Simulation summary

NiPdV2O8 (P-3m1, trigonal) / r2SCAN+U / shear modulus: 41.1 GPa / elastic modulus (E): 111 GPa / Poisson's ratio ν: 0.35 / density ρ: 4.42 g/cc / bulk modulus −V(∂P/∂V): 116 GPa / universal anisotropic index: 0.31
Sr2BiZnO5 (Cmc21) / HSE06 / calculated band gap with SOC: 0.00 eV
Rh7Zn (Fm-3m, cubic) / r2SCAN / per-atom electron population of the occupied Rh(4d) states: 8.2 / barycentre of the filled part of the Rh 4d band referenced to the Fermi energy: -2.85 eV / per-atom electron population of the occupied Zn(3d) states: 10 / barycentre of the filled part of the Zn 3d band referenced to the Fermi energy: -6.97 eV
AcAl(PO4)2 (C2/m, monoclinic) / r2SCAN / m*_DOS (electrons): 0.57 m_0 / effective conduction band density of states (300 K): 1.1e+19 cm^-3 / gap to the next-higher conduction band: 1.08 eV / effective mass of holes: 2.2 m_0 / valence band DOS mass: 4.6 m_0 / Nv at 300 K: 2.5e+20 cm^-3
TiCoSn (Pnma, orthorhombic) / r2SCAN / bandwidth of the spin-wave dispersion: 265 meV
Sr2AuGaN (P21/m) / r2SCAN / average volume of strontium atoms by Bader partitioning: 19.8 Å3 / average volume of gold atoms by Bader partitioning: 38.4 Å3 / average volume of gallium atoms by Bader partitioning: 20.1 Å3 / average volume of nitrogen atoms by Bader partitioning: 19.8 Å3
MgAgGa2 (C2/c, monoclinic) / r2SCAN / spectral extent of optical hyperbolicity: 0.00 eV / average imaginary part of the interband relative permittivity (800–2500 nm): 68
PdPtF6 (R-3, rhombohedral) / r2SCAN / 15 component of the elastic stiffness tensor in Voigt notation: 5.7 GPa
BaAuGa2Sn (Imm2) / r2SCAN / density of states at the Fermi energy including spin-orbit interaction: 0.34 per eV per atom
BaAuGaGe2 (I-4m2, tetragonal) / r2SCAN / imaginary dielectric function ε2 (interband only) at 3 eV: 15 / imaginary dielectric function ε2 (interband only) at 5 eV: 6.8
NiSnSb (Pmn21) / r2SCAN / per-atom electron population of the occupied Ni(3d) states: 8.9 / barycentre of the filled part of the Ni 3d band referenced to the Fermi energy: -2.23 eV / per-atom electron population of the occupied Sn(5s) states: 1.6 / barycentre of the filled part of the Sn 5s band referenced to the Fermi energy: -6.98 eV / per-atom electron population of the occupied Sn(5p) states: 2.5 / barycentre of the filled part of the Sn 5p band referenced to the Fermi energy: -3.04 eV
MnU2N3 (Immm) / r2SCAN / bare Drude plasma energy: 2.60 eV / minimum unscreened ħω_p over polarizations: 1.66 eV / lowest plasmon frequency: 14.56 eV / absorptance averaged over the solar spectrum in the opaque limit: 57 % / fraction of daylight transmitted by a 10-nm-thick film: 43 % / spectral extent of optical hyperbolicity: 0.00 eV
Pr4O3Br4 (Pmm2, orthorhombic) / r2SCAN / me*[001]: 0.74 m_0 / effective mass of electrons along the crystallographic a axis: 0.96 m_0 / me* along b: 3.2 m_0
TlMn(SeO4)2 (C2/m, monoclinic) / r2SCAN / electron effective mass: 2.60 m_0
YHfPt (Pnma, orthorhombic) / r2SCAN / density of states at the Fermi level: 0.69 per eV per atom
CoPd2 (Immm) / r2SCAN / bare Drude plasma energy: 6.38 eV / minimum unscreened ħω_p over polarizations: 5.63 eV / LSPR quality factor −ε′/ε″ (λ = 633 nm): 0.47 / absorptance averaged over the solar spectrum in the opaque limit: 31 % / fraction of daylight transmitted by a 10-nm-thick film: 17 % / spectral extent of optical hyperbolicity: 0.00 eV
K2ZrGeS5 (Cmc21, orthorhombic) / r2SCAN+rVV10 / energy separation ΔE to the next valence band: 0.00 eV
PbCd2O4 (Pbam, orthorhombic) / r2SCAN / m*_DOS (electrons): 0.14 m_0 / effective conduction band density of states (300 K): 1.3e+18 cm^-3 / gap to the next-higher conduction band: 2.53 eV / effective mass of holes: 2.4 m_0 / valence band DOS mass: 3.6 m_0 / Nv at 300 K: 1.7e+20 cm^-3
C14H9N3O3 (P21, monoclinic) / HSE06 / calculated band gap: 3.03 eV
RhCu5Zn6 (Cmmm, orthorhombic) / r2SCAN / 44 component of the elastic stiffness tensor in Voigt notation: 91.5 GPa / 55 component of the elastic stiffness tensor in Voigt notation: 91.4 GPa / 66 component of the elastic stiffness tensor in Voigt notation: 60.0 GPa
Ca2MnNi3As4 (P-4m2, tetragonal) / r2SCAN / minimum Ni–As interatomic distance: 2.37 Å / minimum Mn–As interatomic distance: 2.50 Å / minimum Ca–As interatomic distance: 3.14 Å
Mg5NiAg2 (Pbam) / r2SCAN / density of states at the Fermi level: 0.37 per eV per atom
Eu2Rh3Ga9 (Cmcm, orthorhombic) / r2SCAN / per-atom electron population of the occupied Ga(4s) states: 1.0 / barycentre of the filled part of the Ga 4s band referenced to the Fermi energy: -6.49 eV / per-atom electron population of the occupied Ga(4p) states: 1.9 / barycentre of the filled part of the Ga 4p band referenced to the Fermi energy: -3.48 eV
Pt2ZnAl (I4/mmm, tetragonal) / r2SCAN / imaginary dielectric function ε2 (interband only) at 3 eV: 13 / imaginary dielectric function ε2 (interband only) at 5 eV: 6.1
KHgIBr2 (P21/m, monoclinic) / r2SCAN+rVV10 shifted to the HSE06 gap / index of refraction along b at a wavelength of 589 nm: 1.98 / refractive index (589 nm, nearly ⊥ ab plane): 2.00 / real part of the refractive index at 589 nm with the electric field 5° off the a axis: 2.28
Sc5NiAu4 (P4/mmm, tetragonal) / r2SCAN / real part ε1 of the complex permittivity for 633 nm light: -2.2 / absorptive part ε2 of the complex permittivity for 633 nm light: 6.0
C12H24Ca2CoN6O24 (P-1, triclinic) / r2SCAN+U+rVV10 / 45 component of the elastic stiffness tensor in Voigt notation: 4.4 GPa / 46 component of the elastic stiffness tensor in Voigt notation: -2.4 GPa / 56 component of the elastic stiffness tensor in Voigt notation: -3.5 GPa
Fr2AmCl8 (C2/m) / r2SCAN+rVV10 / first-neighbor distance r(Cl–Cl): 2.05 Å / minimum Am–Cl interatomic distance: 2.56 Å / minimum Fr–Cl interatomic distance: 3.59 Å
anti-Ruddlesden–Popper Ca4As2O (I4/mmm, tetragonal) / r2SCAN / incompressibility: 62 GPa
K2TlCdF5 (Immm, orthorhombic) / r2SCAN / effective mass of electrons along the crystallographic a axis: 0.85 m_0 / me* along b: 1.0 m_0 / me*[001]: 1.2 m_0
Ba4ScIr3O12 (R-3m, rhombohedral) / r2SCAN / Pugh's ductility index (B/G): 3.38 / longitudinal sound velocity vL: 4.69 km/s / shear-wave speed cs: 2.16 km/s / Debye velocity: 2.43 km/s / Debye temperature: 301 K / minimum phonon thermal conductivity: 0.86 W/mK
In3Ga9Sn2 (Immm, orthorhombic) / r2SCAN / average volume of indium atoms by Bader partitioning: 24.7 Å3 / average volume of gallium atoms by Bader partitioning: 19.9 Å3 / average volume of tin atoms by Bader partitioning: 25.6 Å3